Simulation summary

Compound & Space group & System & Method & Remark & Result \\
\hline
Ca$_3$O$_4$Zn & Pmn2$_1$, orthorhombic & N on the O site (site 3 of 3), site fraction 1/16 & PBEsol+D3 & - & net μ$_{spin}$ per cell 1 μB; largest single-site spin moment (m$_{max}$) 0.793 μB \\
HgMgSSe$_3$Zn$_2$ & Cm, monoclinic & - & PBEsol+D3(BJ) & doubtful: it includes the strain energy of another functional's geometry & enthalpy of mixing ΔH$_{mix}$ from the Cm end members MgHgZn$_2$Se$_4$ and MgHgZn$_2$S$_4$ -10.09 meV atom⁻¹ \\